First-principles data

With PBEsol, we obtain for tetragonal Rh-Pd compound Rh$_{2}$Pd$_{3}$ in I4/mmm a K$_{0}$ of 237 GPa. Calculations on TaV2Si6 in C222 (on the lattice of TaNb2Si6) with r2SCAN yield a density of states within about 0.2 eV of the Fermi energy of 0.472 states/eV per atom. Calculations on tetragonal ordered Sn$_{0.5}$Ge$_{0.5}$N in I$\bar{4}$2d with HSE06 yield a formation energy of 0.45 eV atom⁻¹. With r2SCAN+rVV10, we obtain for monoclinic ordered Cs$_{0.5}$Rb$_{0.5}$H$_{2}$P in Pm an effective mass of electrons of 0.68 m_e. With PBEsol+D3(BJ), we obtain for monoclinic ordered Mg$_{0.5}$Hg$_{0.5}$Se$_{0.25}$S$_{0.75}$ in Pm an effective mass of electrons of 0.12 m_e. Calculations on ZrAuAl2 in P4/mmm with SCAN (remark: doubtful: it includes the strain energy of another functional's geometry) yield a formation energy of -0.74 eV atom⁻¹. Calculations on CuPbBi in F-43m with optB88-vdW yield a density of states within about 0.2 eV of the Fermi energy of 0.350 states/eV per atom and a mean carrier speed at the Fermi energy of 5.690 10⁵ m/s. With PBEsol, we obtain for trigonal zirconium titanium vanadium nitride ZrTiVN$_{3}$ in P312 a polycrystalline transverse sound velocity of 5.051 km s⁻¹ and a Debye temperature Θ$_{D}$ from the average sound velocity of 769.7 K. Calculations on CdTlAs3O6 in R3 with HSE06 yield a theoretical band-gap energy of 3.57 eV. With HSE06+D3(BJ), we obtain for trigonal scandium sulfide Sc$_{2}$S$_{3}$ in P$\bar{3}$m1 an average volume per atom of 20.4 Å³/atom. With LDA, we obtain for rhombohedral BaGeF$_{6}$ in R$\bar{3}$ (remark: doubtful: it includes the strain energy of another functional's geometry) a formation energy of -3.26 eV atom⁻¹. With r2SCAN, we obtain for HfZrO4 in Cmmm (at 6 GPa) a distance from hafnium to the furthest atom in its first coordination sphere of 2.074 Å and a (V − V$_{0}$)/V$_{0}$ of -2.542 %. Calculations on tetragonal ordered GaP$_{0.4}$As$_{0.4}$Sb$_{0.2}$ in I$\bar{4}$m2 with r2SCAN yield a volumetric mass density of 4.963 g cm⁻³, a mean nearest-neighbour (NN) spacing of 2.435 Å, a lattice parameter a of 4.013 Å, a c of 28.35 Å and an average of the 4 shortest interatomic distances from the Ga site of 2.458 Å. With PBEsol, we obtain for tetragonal ordered K$_{0.5}$Na$_{0.5}$AlSi in P4mm (remark: without LO-TO splitting) a highest phonon wavenumber at q = 0 (without LO–TO splitting) of 386 cm⁻¹. With r2SCAN+SOC, we obtain for tetragonal Pd-Au compound PdAu$_{3}$ in I4/mmm a density of states within about 0.2 eV of the Fermi energy of 0.315 states/eV per atom and a mean carrier speed at the Fermi energy of 9.344 10⁵ m/s. Calculations on rhombohedral AgCuScNaCl$_{6}$ in R3 with MACE-MPA-0 (machine-learned potential) yield an average volume per atom of 24.5 Å³/atom. Calculations on orthorhombic Ca-Ga-In compound Ca$_{2}$Ga$_{2}$In in Immm with PET-MAD-S 1.6 (machine-learned potential) yield a lowest q = 0 optical phonon frequency ν$_{opt}$ (minus sign if imaginary) of 70.99 cm⁻¹. With r2SCAN, we obtain for monoclinic ordered Ba$_{0.5}$Sr$_{0.5}$SnS$_{2}$ in P2/m (with the lattice vectors of BaSrSn$_{2}$Se$_{4}$) a lowest q = 0 optical phonon frequency ν$_{opt}$ (minus sign if imaginary) of -93.90 cm⁻¹, an average ε$_{∞}$ of 7.028 and a static refractive index n(0) averaged over directions of 2.651. Calculations on orthorhombic gallium aluminum telluride GaAlTe$_{3}$ in Cmc2$_{1}$ with PBE0 yield a theoretical band-gap energy of 2.05 eV. With PET-OMat-S (machine-learned potential), we obtain for hexagonal niobium nickel silicide NbNiSi in P6$_{3}$mc a K$_{0}$ of 190 GPa. Calculations on triclinic ordered Si$_{1.75}$Ge$_{1.25}$P$_{4}$ in P1 with rev-vdW-DF2 (remark: doubtful: it includes the strain energy of another functional's geometry) yield a formation energy of 0.08 eV atom⁻¹. With r2SCAN, we obtain for tetragonal sodium magnesium tin selenide Na$_{2}$MgSnSe$_{4}$ in I$\bar{4}$ an effective mass of electrons of 0.31 m_e. With r2SCAN, we obtain for Sn2Si8GeC in Cm a frequency of the highest optical mode at Γ in the computed cell of 673.8 cm⁻¹ and a ΔE$_{mix}$ vs. P3m1 SnSi$_{4}$C and P3m1 SnSi$_{4}$Ge of 15.22 meV atom⁻¹. With rVV10, we obtain for rhombohedral Ti-Ta-W-Mo compound TiTaW$_{2}$Mo$_{4}$ in R$\bar{3}$m a density of states within about 0.2 eV of the Fermi energy of 0.599 states/eV per atom. With PET-OMAD-S (machine-learned potential), we obtain for Ba2ZrNbO6 in Fm-3m (remark: without LO-TO splitting) a highest phonon wavenumber at q = 0 (without LO–TO splitting) of 744 cm⁻¹. Calculations on tetragonal ordered Hf$_{0.5}$Zr$_{2.5}$As$_{4}$ in I$\bar{4}$ with HSE06 yield an average volume per atom of 19.1 Å³/atom. Calculations on LiInRuH₆ (lithium indium ruthenium hydride) in P312 with r2SCAN+D3(BJ)-ATM yield an effective mass of electrons of 0.58 m_e. With r2SCAN, we obtain for tetragonal iron silver oxide FeAgO$_{4}$ in I$\bar{4}$ an elastic stiffness coefficient c$_{13}$ of 20.93 GPa, an elastic stiffness coefficient c$_{33}$ of 25.65 GPa, an elastic stiffness coefficient c$_{44}$ of 15.62 GPa, a maximum spin magnetic moment on a single atom of 1.101 μB, a ν$_{H}$ of 0.230 and a polycrystalline longitudinal elastic wave velocity v$_{l}$ of 3.284 km s⁻¹. Calculations on tetragonal lanthanum lutetium niobium oxide LaLuNb$_{2}$O$_{8}$ in I$\bar{4}$ with HSE06 yield a formation energy of -3.24 eV atom⁻¹. Calculations on rhombohedral strontium gold phosphide Sr$_{2}$AuP in R3m with TASK yield an effective mass of electrons of 0.46 m_e. Calculations on monoclinic barium tungsten selenide BaW$_{2}$Se$_{6}$ in C2/m with PET-MAD-S 1.6 (machine-learned potential) (remark: without LO-TO splitting) yield a highest phonon wavenumber at q = 0 (without LO–TO splitting) of 296 cm⁻¹. With LDA, we obtain for Zr3C2N in I4/mmm a density of states within about 0.2 eV of the Fermi energy of 0.226 states/eV per atom.